Calculated properties

Formula; Symmetry; System; Functional; Remark; Result
RuIr; R-3m; keeping the RuNi lattice; DFT (PBEsol); -; "in-plane ρλ product 3.466 10⁻¹⁶ Ω m²; ρλ along the c-axis 4.014 10⁻¹⁶ Ω m²"
ordered ZrS1.5Se0.5; P-6m2; -; GFN1-xTB (tight binding); doubtful: it relaxed to a cell whose proportions differ from the given one's by over 8%; frequency of the lowest Γ-point optical mode (negative values denote imaginary frequencies) 17.66 cm⁻¹